Simulation summary

We ran vdW-DF2 on the (11-20) surface of ordered InP0.5As0.25Sb0.25 [P3m1] (10.7 Å film) (remark: doubtful: it includes the strain energy of another functional's geometry) and found that its surface energy is 0.36 J/m2. We ran SCAN+rVV10 on β-Sr2SiO4 [P2_1/c] (remark: doubtful: it includes the strain energy of another functional's geometry) and found that its enthalpy of formation is -3.40 eV per atom. In the lab, Sr2SiO4 (P21/c) shows a formation enthalpy of -2329 kJ/mol (monoclinic). When La4Ti3O12 [R-3] is calculated with PBEsol+DMFT, the maximum dynamically screened moment of a d shell in the paramagnetic state is 0.028 μB and the largest unscreened (instantaneous) d-shell local moment is 1.181 μB. We ran r2SCAN+D4 on the (010) surface of Ba2SiO2S2 [P21/m] (15.1 Å film) (remark: doubtful: the cell isn't fully relaxed) and found that its CBM depth below vacuum is 1.98 eV. When a Ge-on-P substitution (site 1 of 3) in Ga2Al6N5P3 [Cm] (1 in 9) is calculated with r²SCAN, the near-Fermi-level density of states (DOS, window half-width ≈ 0.4 eV) is 0.086 states/eV per atom. When a Sn-on-Pt substitution in a sheet of PtTe2 (1 in 12) is calculated with HSE06, the length of lattice vector a is 3.974 Å, the vertical distance between the top and bottom atoms is 3.008 Å, the ⟨d⟩ from the doped site to its 6 NNs is 2.903 Å and the change in the in-plane area per atom is 0.327 %. When Y2IrNiAl [Imm2] is calculated with PBEsol, the near-Fermi-level density of states (DOS, window half-width ≈ 0.2 eV) is 0.757 states/eV per atom. We ran MACE-MPA-0 (machine-learned potential) on a Sn-on-In substitution in MnCo2InN [P2/m] (1 in 6) (remark: not the ground state) and found that its ΔE_sub is 0.00 eV. We ran PET-OMAD-S (machine-learned potential) on a Cd-on-Sb substitution (site 2 of 2) in CaSb [P-62m] (1 in 18) and found that its ΔE_sub is 1.03 eV. We ran HSE06 on a neutral Al vacancy in SrAlNbO5 [C2/c] (32-atom cell, from the pure elements) (remark: doubtful) and found that its E_f is 12.80 eV. We ran SevenNet-l3i5+D3(BJ) (machine-learned potential) on Sc6AlN7 [C2/m] and found that its Voigt–Reuss–Hill shear modulus is 146.6 GPa, its Young's modulus (Voigt–Reuss–Hill average) is 358.8 GPa, its Hill-averaged Poisson ratio is 0.224, its polycrystalline longitudinal sound velocity is 9.768 km/s, its speed of sound (shear waves, polycrystal) is 5.828 km/s and its Debye characteristic temperature from elastic data is 867.5 K. We ran HSE06 on a neutral Li vacancy in KLi6BiO6 [R-3m] (28-atom cell, from the pure elements) (remark: doubtful: it includes the strain energy of another functional's geometry) and found that its E_f is 5.18 eV. We ran PBEsol on Mg2Pd3Sn3 [P6_3/mcm] and found that its enthalpy of formation is -0.51 eV per atom. We ran PBEsol on the (10-10) surface of Zr3IrNi2Zn3 [P-62m] (12.2 Å film) and found that its near-Fermi-level density of states (DOS, window half-width ≈ 0.2 eV) is 0.810 states/eV per atom. When the (100) surface of CsAc2F7 [Cmmm] (3.9 Å film) is calculated with HSE06, the surface energy is 0.40 J/m2. When neutral antisite Mo on the Al sublattice in ordered W0.5Mo2.5Al [P-4m2] (32-atom cell, from the pure elements) is calculated with PBEsol, the E_f is 1.77 eV. We ran HSE06+D3(BJ) on an atomically thin sheet of ThSe2Cl2 [C2/m] (2 layers) and found that its ionization potential (IP) is 6.41 eV. We ran HSEsol on the (10-10) surface of GdLa2O3 [P-3m1] (12.2 Å film) and found that its work function Φ is 3.07 eV. When Sc2CrMnCSi2 [Cm] is calculated with PBEsol, the mean atomic volume is 13.7 A^3/atom. We ran r2SCAN+D3(BJ)-ATM on a neutral Ta-on-W antisite (next to 8 W) in TaW8 [I4/mmm] (27-atom cell) (remark: doubtful) and found that its near-Fermi-level density of states (DOS, window half-width ≈ 0.4 eV) is 0.398 states/eV per atom. We ran PET-MAD-S 1.6 (machine-learned potential) on AgCd2BSe4 [I-4] and found that its stiffness matrix element C44 is 26.59 GPa, its maximum zone-centre vibrational frequency of the computational cell is 519.5 cm^-1, its Hill-averaged Poisson ratio is 0.343, its polycrystalline longitudinal sound velocity is 3.921 km/s, its speed of sound (shear waves, polycrystal) is 1.919 km/s and its Debye characteristic temperature from elastic data is 223.1 K. When the (010) surface of ordered GaP0.2As0.6Sb0.2 [Cm] (4.0 Å film) is calculated with HSE06, the CBM depth below vacuum is 3.44 eV. We ran HSE06 on the (100) surface of Pd5Au2Te [I4/mmm] (4.1 Å film) and found that its work function Φ is 4.85 eV. When a Pb-on-P substitution (next to 3 P and 1 Ru) in monoclinic RuP4 (1 in 24) is calculated with r²SCAN, the calculated largest gap near EF is 0.309 eV and the calculated E_LUMO − E_HOMO is 0.000 eV. Experiment gives undoped RuP4 (r, CdP4 type, P21/c) a band gap of 0.38 eV (powder, 300 to 500 K, thermal gap, twice the resistivity activation energy, resistivity vs temperature).